Calculated properties

rhombohedral germanium selenide (space group R3m) (ε_biax = +2% in the (0001) plane) was studied in DFT (PBE), where its strain energy equals 5.450 meV atom⁻¹ and its mean in-plane stress σ∥ (positive = tensile) equals 1.836 GPa.
Within MACE-MPA-0+D3(BJ) (machine-learned potential), ordered W₀.₂₅Mo₀.₇₅S₁.₇₅Te₀.₂₅ (space group P3m1) (ε_biax = +1% in the (0001) plane) is found to have a strain energy of 3.441 meV atom⁻¹ and a mean in-plane stress σ∥ (positive = tensile) of 2.900 GPa.
Within MACE-MPA-0 (machine-learned potential), rutile-type nickel(II) fluoride (ε_biax = +1.6% in the (001) plane) is found to have a strain energy of 2.778 meV atom⁻¹ and a mean in-plane stress σ∥ (positive = tensile) of 2.545 GPa.
ScPb₂TaO₆ (space group Pmm2) (ε_biax = -1% in the (001) plane) was studied in MACE-MPA-0 (machine-learned potential), where its strain energy equals 1.851 meV atom⁻¹ and its mean in-plane stress σ∥ (positive = tensile) equals -2.010 GPa.
MnNiB2P2 (space group Pm) (+2.4% biaxial strain in the (010) plane, other dimensions held) was studied in MACE-MPA-0 (machine-learned potential), where its strain energy equals 11.22 meV atom⁻¹ and its mean in-plane stress σ∥ (positive = tensile) equals 6.495 GPa.
Within DFT (PBE), GeSiO4 (space group C2) (-0.75% uniaxial strain along [100]) is found to have a strain energy of 0.196 meV atom⁻¹ and an axial stress under uniaxial loading (tensile positive) of -0.424 GPa.
ScInGaN₃ (space group P3m1) (uniaxially strained by +1.5% along [11̄00]) was studied in DFT (PBE), where its strain energy equals 1.566 meV atom⁻¹ and its axial stress under uniaxial loading (tensile positive) equals 2.469 GPa.
Within PET-OMAD-S (machine-learned potential), SnCd2Se3 (space group I4/mmm) (+2.4% biaxial strain in the (100) plane) is found to have a strain energy of 7.982 meV atom⁻¹ and a mean in-plane stress σ∥ (positive = tensile) of 2.200 GPa.
BiSbSeTe₂ (space group R3m) (uniaxially strained by -1.2% along [0001]) was studied in DFT-LDA, where its strain energy equals 0.497 meV atom⁻¹ and its axial stress under uniaxial loading (tensile positive) equals -0.445 GPa.
Within MACE-MPA-0 (machine-learned potential), ordered Sr₀.₂₅Ca₀.₇₅F₂ (space group Pm3̄m) (uniaxially strained by +3% along [111]) is found to have a strain energy of 2.806 meV atom⁻¹ and an axial stress under uniaxial loading (tensile positive) of 1.988 GPa.
BiSb3Se2Te4 (space group Cm) (+0.8% biaxial strain in the (001) plane) was studied in MACE-MPA-0 (machine-learned potential), where its strain energy equals 0.417 meV atom⁻¹ and its mean in-plane stress σ∥ (positive = tensile) equals 0.240 GPa.
beta-tridymite silica (uniaxially strained by -1.2% along [112̄0]) was studied in non-SCC DFTB (tight binding), where its strain energy equals 1.142 meV atom⁻¹ and its axial stress under uniaxial loading (tensile positive) equals -1.879 GPa.
ordered PtRuGe₀.₅Si₁.₅ (space group Pm) (ε_biax = +1.5% in the (001) plane) was studied in PET-OMAD-S (machine-learned potential), where its strain energy equals 6.412 meV atom⁻¹ and its mean in-plane stress σ∥ (positive = tensile) equals 4.614 GPa.
A freestanding sheet of AsSbSTe₂ (in-plane εxx = εyy = +1.5%) was studied in DFT (PBEsol), where its strain energy equals 3.561 meV atom⁻¹ and its mean in-plane stress (σxx + σyy)/2 (negative in compression) equals 1.356 N/m.
AuCuAl₄ (space group Cccm) (+2.4% [100] uniaxial strain, lateral dimensions fixed) was studied in MACE-MPA-0 (machine-learned potential), where its strain energy equals 4.628 meV atom⁻¹ and its axial stress under uniaxial loading (tensile positive) equals 3.610 GPa.
L12 Pd₃Fe (ε_biax = +2.4% in the (001) plane) was studied in PET-OMat-S (machine-learned potential), where its strain energy equals 8.376 meV atom⁻¹ and its mean in-plane stress σ∥ (positive = tensile) equals 3.615 GPa.
lutetium pyrosilicate (Lu₂Si₂O₇) (space group Fd3̄m) (uniaxially strained by -1% along [110]) was studied in MACE-MPA-0 (machine-learned potential), where its strain energy equals 0.912 meV atom⁻¹ and its axial stress under uniaxial loading (tensile positive) equals -3.001 GPa.
cubic perovskite KNiF3 (space group Pm-3m) (+2.4% uniaxial strain along [110], other dimensions held) was studied in PET-OMat-S (machine-learned potential), where its strain energy equals 2.864 meV atom⁻¹ and its axial stress under uniaxial loading (tensile positive) equals 2.796 GPa.
Within DFT-LDA, IrPdGeSi (space group Pm) (ε_biax = +2.4% in the (100) plane) (remark: doubtful) is found to have a strain energy of 15.95 meV atom⁻¹.
MgCdZn2Te4 (space group Cm) (-0.75% biaxial strain in the (001) plane) was studied in DFT (PBEsol), where its strain energy equals 0.746 meV atom⁻¹ and its mean in-plane stress σ∥ (positive = tensile) equals -0.470 GPa.
Within DFT (r2SCAN), Y2ScAlN4 (space group R-3m) (+0.5% biaxial strain in the (10-10) plane) is found to have a strain energy of 0.703 meV atom⁻¹ and a mean in-plane stress σ∥ (positive = tensile) of 1.821 GPa.
TiNbRu₄Al₂ (space group R3̄m) (ε_biax = +1% in the (0001) plane) was studied in PET-OMat-S (machine-learned potential), where its strain energy equals 3.160 meV atom⁻¹ and its mean in-plane stress σ∥ (positive = tensile) equals 3.466 GPa.
In2AlAs3 (space group I-4m2) (-1% uniaxial strain along [110]) was studied in MACE-MPA-0 (machine-learned potential), where its strain energy equals 0.328 meV atom⁻¹ and its axial stress under uniaxial loading (tensile positive) equals -0.370 GPa.
ordered Hg₀.₅Zn₀.₅S₀.₅Se₀.₅ (space group R3m) (ε_biax = +1% in the (0001) plane) was studied in DFT (PBEsol), where its strain energy equals 1.464 meV atom⁻¹ and its mean in-plane stress σ∥ (positive = tensile) equals 0.977 GPa.